Computed values

Compound & Space group & Method & Remark & Excess enthalpy over a mechanical mixture of Cmc21 Mg$_{2}$SbAs$_{3}$ and Cmc21 Mg$_{2}$NbAs$_{3}$ [meV/atom] \\
\hline
Mg4NbSbAs6 & No. 8 & LDA & doubtful: it includes the strain energy of another functional's geometry & 55.74 \\